crystal & symmetry & system & method & remark & formation energy [eV] \\
\hline
GeSb2Se4 & R3m & neutral Sb vacancy (site 2 of 2), 28-atom cell, from the pure elements & rev-vdW-DF2 & - & 1.06 \\
YCo$_4$Ni$_8$ & C2/m & neutral Ni-site vacancy (VNi) (10-fold site), 26-atom supercell, referenced to the pure elements & hybrid DFT (HSE06) & doubtful: it includes the strain energy of another functional's geometry & 1.20 \\
LaCoC & P4$_2$/mmc & neutral antisite C on the Co sublattice (CCo), 24-atom supercell, referenced to the pure elements & DFT (PBEsol) & - & 1.24 \\
ZrPdSn & P6$_3$/mmc & neutral antisite Pd on the Sn sublattice (PdSn), 36-atom supercell, referenced to the pure elements & r2SCAN+SOC & - & -0.21 \\
Mg$_3$Y$_3$Pt$_2$Cu & P31m & neutral Pt-site vacancy (VPt), 27-atom supercell, referenced to the pure elements & DFT (PBEsol) & - & 2.91 \\
Ti$_4$N$_2$PSb & P$\bar{6}$m2 & neutral Sb-site vacancy (VSb), 32-atom supercell, referenced to the pure elements & PET-MAD-S 1.6 (machine-learned potential) & - & 0.79 \\
Ta$_2$VC$_2$Si & I4mm & neutral Ta-site vacancy (v$_{\mathrm{Ta}}$) (5-fold site), 30-atom supercell, referenced to the pure elements & DFT (PBEsol) & - & 4.81 \\
Hg$_6$SSe$_5$ & Cm & neutral Hg-site vacancy (VHg) (site 2 of 6), 24-atom supercell, referenced to the pure elements & DFT (PBEsol) & - & 1.93 \\
TaPtS$_2$Se$_2$ & P3m1 & neutral Ta-site vacancy (VTa), 24-atom supercell, referenced to the pure elements & hybrid DFT (HSE06) & doubtful: it includes the strain energy of another functional's geometry & 3.66 \\
RuCu$_2$Al$_3$ & P4/mmm & neutral C interstitial (C$_{\mathrm{i}}$), 24-atom supercell, referenced to the pure elements & vdW-DF3-opt2 & doubtful: it includes the strain energy of another functional's geometry & 2.81 \\
TaNbW$_2$Co$_8$ & P3m1 & neutral Co-site vacancy (VCo) (site 1 of 4), 36-atom supercell, referenced to the pure elements & SevenNet-0 (machine-learned potential) & - & 1.43 \\
MgPb$_3$S$_4$ & R$\bar{3}$m & neutral antisite Mg on the S sublattice (MgS) (next to 3 Mg and 3 Pb), 32-atom supercell, referenced to the pure elements & hybrid DFT (HSE06) & doubtful: it includes the strain energy of another functional's geometry & 3.60 \\
KNa$_2$ScBr$_6$ & R3 & neutral Br-site vacancy (VBr) (next to 1 Sc), 40-atom supercell, referenced to the pure elements & DFT (LDA) & doubtful: it includes the strain energy of another functional's geometry & 3.77 \\
Zn$_2$SnSiN$_4$ & I$\bar{4}$ & neutral antisite Zn on the Si sublattice (ZnSi), 40-atom supercell, referenced to the pure elements & DFT (PBEsol) & doubtful & 6.11 \\
ZrPtSe2Te2 & P-3m1 & neutral Se-on-Te antisite, 24-atom cell, from the pure elements & r2SCAN+rVV10 & - & -0.05 \\
KP$_2$BiSe$_6$ & P2$_1$ & neutral antisite Se on the Bi sublattice (SeBi), 40-atom supercell, referenced to the pure elements & MS1 & doubtful: it includes the strain energy of another functional's geometry & 2.16 \\
Sc$_3$In$_2$AlN$_6$ & P2/m & neutral In-site vacancy (VIn), 24-atom supercell, referenced to the pure elements & optB86b-vdW & doubtful: it includes the strain energy of another functional's geometry & 4.14 \\
Sr$_2$AgGa$_3$Ge$_4$ & P$\bar{4}$m2 & neutral antisite Ag on the Ga sublattice (AgGa) (5-fold site), 30-atom supercell, referenced to the pure elements & DFT (PBEsol) & - & -0.08 \\
In$_3$Au$_4$Sb$_3$Bi$_2$ & Cm & neutral Au-site vacancy (VAu) (next to 3 Bi and 5 Sb), 36-atom supercell, referenced to the pure elements & TM & doubtful: it includes the strain energy of another functional's geometry & 0.45 \\
Mg$_2$Cd$_4$Se$_3$Te$_3$ & Cm & neutral Se-site vacancy (VSe) (site 2 of 3), 36-atom supercell, referenced to the pure elements & AM05 & doubtful: it includes the strain energy of another functional's geometry & 3.25 \\
ZrTaV$_4$ & F$\bar{4}$3m & neutral antisite vanadium on the Ta sublattice, 24-atom supercell, referenced to the pure elements & PET-OMat-S (machine-learned potential) & - & 0.74 \\
V2W5Mo5 & C2/m & neutral Mo vacancy (site 3 of 3), 36-atom cell, from the pure elements & DFT (r2SCAN) & - & 4.03 \\
YScN$_2$ & C2 & neutral Sc-site vacancy (VSc) (site 3 of 3), 36-atom supercell, referenced to the pure elements & PET-OMat-S+D3(BJ) (machine-learned potential) & - & 8.96 \\
InGa6P7 & P1 & neutral Ga vacancy (site 2 of 3), 28-atom cell, from the pure elements & DFT (r2SCAN) & - & 4.72 \\
MgPtPdAu & Pmmm & neutral antisite Pd on the Pt sublattice (PdPt), 32-atom supercell, referenced to the pure elements & r2SCAN+SOC & - & -0.02 \\
Pd$_6$Ag$_2$B & Fm$\bar{3}$m & neutral Ag-site vacancy (VAg), 36-atom supercell, referenced to the pure elements & MACE-MPA-0 (machine-learned potential) & - & 1.48 \\
Y$_4$SbBi$_3$ & P2/c & neutral Sb-site vacancy (VSb), 32-atom supercell, referenced to the pure elements & hybrid DFT (HSE06) & doubtful: it includes the strain energy of another functional's geometry & 3.62 \\
ScCu2InO4 & R-3m & neutral Cu-on-In antisite, 32-atom cell, from the pure elements & DFT (PBEsol) & - & 2.92 \\
In7P2Sb5 & Cm & neutral P vacancy (site 2 of 2), 42-atom cell, from the pure elements & r2SCAN+D3(BJ) & - & 2.23 \\
MgZnS2 & I-42d & neutral Zn vacancy, 32-atom cell, from the pure elements & DFT (LDA) & doubtful: it includes the strain energy of another functional's geometry & 4.67 \\
PdAgTl2Cl6 & Fm-3m & neutral Tl-on-Ag antisite, 40-atom cell, from the pure elements & PET-OMat-S (machine-learned potential) & - & -0.45 \\
Ti$_2$Nb$_2$CN$_3$ & P4/mmm & neutral antisite C on the N sublattice (CN) (next to 2 Nb and 4 Ti), 32-atom supercell, referenced to the pure elements & r2SCAN+D3(BJ)-ATM & - & 1.23 \\